ice VIII (H2O) (space group I41/amd), +3.6% shear strain between [110] and [001] | PBE+D3(BJ) | calculated band gap 5.37 eV [measured: unstrained H2O (ice, P63/mmc): optical gap 7.4 eV (ultraviolet absorption edge)]
SnReS4 (space group P-6m2) | r²SCAN (remark: doubtful: it includes the strain energy of another functional's geometry) | formation energy -0.21 eV/atom